According to r2SCAN meta-GGA, BaLiN (space group P4<sub>2</sub>/mmc) has a bulk modulus of 48 GPa.

At the r2SCAN meta-GGA level, dimagnesium diborate (space group P-1) shows a bulk modulus of 129 GPa.

According to r2SCAN meta-GGA, LaNiAs2 (space group I-4m2) has a bulk modulus of 99 GPa.

At the r2SCAN meta-GGA level, InLa<sub>12</sub>Ni<sub>5</sub> (space group Immm) (nonmagnetic calculation) shows a bulk modulus of 39 GPa.

According to r2SCAN meta-GGA, BaRh<sub>12</sub>Si<sub>6</sub> (space group R-3m) has a bulk modulus of 164 GPa.

At the r²SCAN+rVV10 level, In<sub>4</sub>O<sub>12</sub>Sn<sub>3</sub> (space group P-1) shows a bulk modulus of 186 GPa.

At the r2SCAN meta-GGA level, GaLiSe<sub>4</sub>Zn<sub>2</sub> (space group I-42m) shows a bulk modulus of 52 GPa.

According to r2SCAN meta-GGA, AsLa<sub>5</sub>S<sub>4</sub> (space group Immm) has a bulk modulus of 81 GPa.

At the r²SCAN+U level, Al<sub>2</sub>Bi<sub>2</sub>Fe<sub>2</sub>O<sub>9</sub> (space group Pbam) shows a bulk modulus of 108 GPa.

At the r2SCAN meta-GGA level, MgNiTi (space group P4/nmm) shows a bulk modulus of 80 GPa.

At the r2SCAN meta-GGA level, Au<sub>3</sub>Ba<sub>6</sub>In (space group Amm2) shows a bulk modulus of 22 GPa.

At the r2SCAN meta-GGA level, GeScSe<sub>3</sub> (space group R-3) shows a bulk modulus of 23 GPa.